Simulation summary

Er2Si2O7 (C2/m, No. 12) by PET-OMat => temperature derivative of pressure at constant volume and 300 K from a machine-learned interatomic potential 0.91 MPa/K
TlF (Pbcm) by DD-r2SCANH with spin-orbit coupling => DD-r2SCANH minimum direct gap minus fundamental gap 0.30 eV
bismuth mercury tin fluoride BiHgSn2F4 (P-1, No. 2) by r2SCAN with spin-orbit coupling => Eg (r2SCAN+SOC) 0.11 eV
intermetallic La3Co (P-3m1, No. 164) by r2SCAN+rVV10 => calculated density 6.29 g/cm^3, cohesive energy Ec 4.33 eV per atom
Pd5Hg2Pb (P4/mmm) by r²SCAN => net magnetization 0.00 μ_B/atom
intermetallic HfTi2 (P6/mmm, No. 191) by linear response in PBEsol => electron-phonon coupling strength 0.47
Cs2NaAlH6 (Fm-3m) by r2SCAN+rVV10 => calculated density 3.45 g/cm^3, decomposition energy ΔEd (compound minus competing phases) 7 meV per atom, cohesive energy Ec 2.40 eV per atom
potassium strontium arsenide K3Sr2As3 (I-42m, No. 121) by r2SCAN+rVV10 => average volume per atom 31.8 Å³/atom
β-SnSe (Cmcm, No. 63) by rev-vdW-DF2 => calculated density 6.13 g/cm^3, decomposition energy ΔEd (compound minus competing phases) 10 meV per atom [measured: SnSe (Pnma): density = 6.179 g/cm³]
Ca2HgBiAs (Cmc21) by r²SCAN => average volume per atom 28.3 Å³/atom
cesium thallium hydride CsTlH (R-3m, No. 166) by r²SCAN => average volume per atom 33.1 Å³/atom
Mg2CdAs2 (P3m1) by HSE => calculated band-gap energy 0.94 eV